Relaxed structures from a DFT study of CoFe (Pm-3m); in tension along [111]

They can include metastable forms, forms that only their symmetry keeps from distorting, and reference structures, such as a clean host or a free molecule. Many lattices were held, and may come from another functional.

The crystal (CoFe, net moment 4.5 μB), relaxed in PBEsol with its tensile strain held at 1% and its other strains free:
{"group": "R-3m", "cell": {"a": 3.954, "c": 4.901}, "sites": [["Co", "3a", 0, 0, 0], ["Fe", "3b", 0, 0, 0.5]]}

The crystal (CoFe, net moment 4.5 μB), relaxed in PBEsol with its tensile strain held at 2.5% and its other strains free:
{"group": "R-3m", "cell": {"a": 3.94, "c": 4.974}, "sites": [["Co", "3a", 0, 0, 0], ["Fe", "3b", 0, 0, 0.5]]}

The crystal (CoFe, net moment 4.5 μB), relaxed in PBEsol with its tensile strain held at 5% and its other strains free:
{"group": "R-3m", "cell": {"a": 3.919, "c": 5.095}, "sites": [["Co", "3a", 0, 0, 0], ["Fe", "3b", 0, 0, 0.5]]}

The crystal (CoFe, net moment 4.5 μB), relaxed in PBEsol with its tensile strain held at 7.5% and its other strains free:
{"group": "R-3m", "cell": {"a": 3.899, "c": 5.217}, "sites": [["Co", "3a", 0, 0, 0], ["Fe", "3b", 0, 0, 0.5]]}

The crystal (CoFe, net moment 4.5 μB), relaxed in PBEsol with its tensile strain held at 10% and its other strains free:
{"group": "R-3m", "cell": {"a": 3.876, "c": 5.338}, "sites": [["Co", "3a", 0, 0, 0], ["Fe", "3b", 0, 0, 0.5]]}

The crystal (CoFe, net moment 4.6 μB), relaxed in PBEsol with its tensile strain held at 12.5% and its other strains free:
{"group": "R-3m", "cell": {"a": 3.857, "c": 5.459}, "sites": [["Co", "3a", 0, 0, 0], ["Fe", "3b", 0, 0, 0.5]]}

The crystal (CoFe, net moment 4.6 μB), relaxed in PBEsol with its tensile strain held at 15% and its other strains free:
{"group": "R-3m", "cell": {"a": 3.836, "c": 5.581}, "sites": [["Co", "3a", 0, 0, 0], ["Fe", "3b", 0, 0, 0.5]]}

The crystal (CoFe, net moment 4.6 μB), relaxed in PBEsol with its tensile strain held at 17.5% and its other strains free:
{"group": "R-3m", "cell": {"a": 3.817, "c": 5.702}, "sites": [["Co", "3a", 0, 0, 0], ["Fe", "3b", 0, 0, 0.5]]}

The crystal (CoFe, net moment 4.6 μB), relaxed in PBEsol with its tensile strain held at 20% and its other strains free:
{"group": "R-3m", "cell": {"a": 3.798, "c": 5.823}, "sites": [["Co", "3a", 0, 0, 0], ["Fe", "3b", 0, 0, 0.5]]}

The crystal (CoFe, net moment 4.6 μB), relaxed in PBEsol with its tensile strain held at 22.5% and its other strains free:
{"group": "R-3m", "cell": {"a": 3.778, "c": 5.945}, "sites": [["Co", "3a", 0, 0, 0], ["Fe", "3b", 0, 0, 0.5]]}

The crystal (CoFe, net moment 4.7 μB), relaxed in PBEsol with its tensile strain held at 30% and its other strains free:
{"group": "R-3m", "cell": {"a": 3.72, "c": 6.309}, "sites": [["Co", "3a", 0, 0, 0], ["Fe", "3b", 0, 0, 0.5]]}

The crystal (CoFe, net moment 4.7 μB), relaxed in PBEsol with its tensile strain held at 32.5% and its other strains free:
{"group": "R-3m", "cell": {"a": 3.701, "c": 6.43}, "sites": [["Co", "3a", 0, 0, 0], ["Fe", "3b", 0, 0, 0.5]]}

The crystal (CoFe, net moment 4.7 μB), relaxed in PBEsol with its tensile strain held at 35% and its other strains free:
{"group": "R-3m", "cell": {"a": 3.681, "c": 6.551}, "sites": [["Co", "3a", 0, 0, 0], ["Fe", "3b", 0, 0, 0.5]]}

The crystal (CoFe, net moment 4.7 μB), relaxed in PBEsol with its tensile strain held at 25% and its other strains free:
{"group": "R-3m", "cell": {"a": 3.759, "c": 6.066}, "sites": [["Co", "3a", 0, 0, 0], ["Fe", "3b", 0, 0, 0.5]]}

The crystal (CoFe, net moment 4.7 μB), relaxed in PBEsol with its tensile strain held at 27.5% and its other strains free:
{"group": "R-3m", "cell": {"a": 3.74, "c": 6.187}, "sites": [["Co", "3a", 0, 0, 0], ["Fe", "3b", 0, 0, 0.5]]}

The crystal (CoFe, net moment 4.8 μB), relaxed in r2SCAN with its tensile strain held at 1% and its other strains free:
{"group": "R-3m", "cell": {"a": 4.002, "c": 4.961}, "sites": [["Co", "3a", 0, 0, 0], ["Fe", "3b", 0, 0, 0.5]]}

The crystal (CoFe, net moment 4.8 μB), relaxed in r2SCAN with its tensile strain held at 2.5% and its other strains free:
{"group": "R-3m", "cell": {"a": 3.99, "c": 5.034}, "sites": [["Co", "3a", 0, 0, 0], ["Fe", "3b", 0, 0, 0.5]]}

The crystal (CoFe, net moment 4.8 μB), relaxed in r2SCAN with its tensile strain held at 5% and its other strains free:
{"group": "R-3m", "cell": {"a": 3.971, "c": 5.157}, "sites": [["Co", "3a", 0, 0, 0], ["Fe", "3b", 0, 0, 0.5]]}

The crystal (CoFe, net moment 4.9 μB), relaxed in r2SCAN with its tensile strain held at 7.5% and its other strains free:
{"group": "R-3m", "cell": {"a": 3.95, "c": 5.28}, "sites": [["Co", "3a", 0, 0, 0], ["Fe", "3b", 0, 0, 0.5]]}

The crystal (CoFe, net moment 4.9 μB), relaxed in r2SCAN with its tensile strain held at 10% and its other strains free:
{"group": "R-3m", "cell": {"a": 3.929, "c": 5.403}, "sites": [["Co", "3a", 0, 0, 0], ["Fe", "3b", 0, 0, 0.5]]}

The crystal (CoFe, net moment 4.9 μB), relaxed in r2SCAN with its tensile strain held at 12.5% and its other strains free:
{"group": "R-3m", "cell": {"a": 3.91, "c": 5.525}, "sites": [["Co", "3a", 0, 0, 0], ["Fe", "3b", 0, 0, 0.5]]}

The crystal (CoFe, net moment 4.9 μB), relaxed in r2SCAN with its tensile strain held at 15% and its other strains free:
{"group": "R-3m", "cell": {"a": 3.891, "c": 5.648}, "sites": [["Co", "3a", 0, 0, 0], ["Fe", "3b", 0, 0, 0.5]]}

The crystal (CoFe, net moment 4.9 μB), relaxed in r2SCAN with its tensile strain held at 17.5% and its other strains free:
{"group": "R-3m", "cell": {"a": 3.871, "c": 5.771}, "sites": [["Co", "3a", 0, 0, 0], ["Fe", "3b", 0, 0, 0.5]]}

The crystal (CoFe, net moment 4.9 μB), relaxed in r2SCAN with its tensile strain held at 20% and its other strains free:
{"group": "R-3m", "cell": {"a": 3.849, "c": 5.894}, "sites": [["Co", "3a", 0, 0, 0], ["Fe", "3b", 0, 0, 0.5]]}

The crystal (CoFe, net moment 4.9 μB), relaxed in r2SCAN with its tensile strain held at 22.5% and its other strains free:
{"group": "R-3m", "cell": {"a": 3.827, "c": 6.017}, "sites": [["Co", "3a", 0, 0, 0], ["Fe", "3b", 0, 0, 0.5]]}

The crystal (CoFe, net moment 4.9 μB), relaxed in r2SCAN with its tensile strain held at 25% and its other strains free:
{"group": "R-3m", "cell": {"a": 3.807, "c": 6.139}, "sites": [["Co", "3a", 0, 0, 0], ["Fe", "3b", 0, 0, 0.5]]}

The crystal (CoFe, net moment 4.9 μB), relaxed in r2SCAN with its tensile strain held at 30% and its other strains free:
{"group": "R-3m", "cell": {"a": 3.771, "c": 6.385}, "sites": [["Co", "3a", 0, 0, 0], ["Fe", "3b", 0, 0, 0.5]]}

The crystal (CoFe, net moment 4.9 μB), relaxed in r2SCAN with its tensile strain held at 32.5% and its other strains free:
{"group": "R-3m", "cell": {"a": 3.751, "c": 6.508}, "sites": [["Co", "3a", 0, 0, 0], ["Fe", "3b", 0, 0, 0.5]]}

The crystal (CoFe, net moment 5 μB), relaxed in r2SCAN with its tensile strain held at 35% and its other strains free:
{"group": "R-3m", "cell": {"a": 3.729, "c": 6.63}, "sites": [["Co", "3a", 0, 0, 0], ["Fe", "3b", 0, 0, 0.5]]}

The crystal (CoFe, net moment 4.9 μB), relaxed in r2SCAN with its tensile strain held at 27.5% and its other strains free:
{"group": "R-3m", "cell": {"a": 3.789, "c": 6.262}, "sites": [["Co", "3a", 0, 0, 0], ["Fe", "3b", 0, 0, 0.5]]}

The crystal (CoFe, net moment 4.6 μB), relaxed in RPBE with its tensile strain held at 1% and its other strains free:
{"group": "R-3m", "cell": {"a": 4.056, "c": 5.028}, "sites": [["Co", "3a", 0, 0, 0], ["Fe", "3b", 0, 0, 0.5]]}

The crystal (CoFe, net moment 4.6 μB), relaxed in RPBE with its tensile strain held at 2.5% and its other strains free:
{"group": "R-3m", "cell": {"a": 4.043, "c": 5.103}, "sites": [["Co", "3a", 0, 0, 0], ["Fe", "3b", 0, 0, 0.5]]}

The crystal (CoFe, net moment 4.6 μB), relaxed in RPBE with its tensile strain held at 5% and its other strains free:
{"group": "R-3m", "cell": {"a": 4.022, "c": 5.227}, "sites": [["Co", "3a", 0, 0, 0], ["Fe", "3b", 0, 0, 0.5]]}

The crystal (CoFe, net moment 4.7 μB), relaxed in RPBE with its tensile strain held at 7.5% and its other strains free:
{"group": "R-3m", "cell": {"a": 4.002, "c": 5.352}, "sites": [["Co", "3a", 0, 0, 0], ["Fe", "3b", 0, 0, 0.5]]}

The crystal (CoFe, net moment 4.7 μB), relaxed in RPBE with its tensile strain held at 10% and its other strains free:
{"group": "R-3m", "cell": {"a": 3.98, "c": 5.476}, "sites": [["Co", "3a", 0, 0, 0], ["Fe", "3b", 0, 0, 0.5]]}

The crystal (CoFe, net moment 4.7 μB), relaxed in RPBE with its tensile strain held at 12.5% and its other strains free:
{"group": "R-3m", "cell": {"a": 3.96, "c": 5.601}, "sites": [["Co", "3a", 0, 0, 0], ["Fe", "3b", 0, 0, 0.5]]}

The crystal (CoFe, net moment 4.7 μB), relaxed in RPBE with its tensile strain held at 15% and its other strains free:
{"group": "R-3m", "cell": {"a": 3.939, "c": 5.725}, "sites": [["Co", "3a", 0, 0, 0], ["Fe", "3b", 0, 0, 0.5]]}

The crystal (CoFe, net moment 4.7 μB), relaxed in RPBE with its tensile strain held at 17.5% and its other strains free:
{"group": "R-3m", "cell": {"a": 3.921, "c": 5.849}, "sites": [["Co", "3a", 0, 0, 0], ["Fe", "3b", 0, 0, 0.5]]}

The crystal (CoFe, net moment 4.7 μB), relaxed in RPBE with its tensile strain held at 20% and its other strains free:
{"group": "R-3m", "cell": {"a": 3.899, "c": 5.974}, "sites": [["Co", "3a", 0, 0, 0], ["Fe", "3b", 0, 0, 0.5]]}

The crystal (CoFe, net moment 4.7 μB), relaxed in RPBE with its tensile strain held at 22.5% and its other strains free:
{"group": "R-3m", "cell": {"a": 3.88, "c": 6.098}, "sites": [["Co", "3a", 0, 0, 0], ["Fe", "3b", 0, 0, 0.5]]}

The crystal (CoFe, net moment 4.8 μB), relaxed in RPBE with its tensile strain held at 25% and its other strains free:
{"group": "R-3m", "cell": {"a": 3.861, "c": 6.223}, "sites": [["Co", "3a", 0, 0, 0], ["Fe", "3b", 0, 0, 0.5]]}

The crystal (CoFe, net moment 4.8 μB), relaxed in RPBE with its tensile strain held at 30% and its other strains free:
{"group": "R-3m", "cell": {"a": 3.822, "c": 6.472}, "sites": [["Co", "3a", 0, 0, 0], ["Fe", "3b", 0, 0, 0.5]]}

The crystal (CoFe, net moment 4.8 μB), relaxed in RPBE with its tensile strain held at 32.5% and its other strains free:
{"group": "R-3m", "cell": {"a": 3.802, "c": 6.596}, "sites": [["Co", "3a", 0, 0, 0], ["Fe", "3b", 0, 0, 0.5]]}

The crystal (CoFe, net moment 4.8 μB), relaxed in RPBE with its tensile strain held at 35% and its other strains free:
{"group": "R-3m", "cell": {"a": 3.782, "c": 6.721}, "sites": [["Co", "3a", 0, 0, 0], ["Fe", "3b", 0, 0, 0.5]]}

The crystal (CoFe, net moment 4.8 μB), relaxed in RPBE with its tensile strain held at 27.5% and its other strains free:
{"group": "R-3m", "cell": {"a": 3.842, "c": 6.347}, "sites": [["Co", "3a", 0, 0, 0], ["Fe", "3b", 0, 0, 0.5]]}
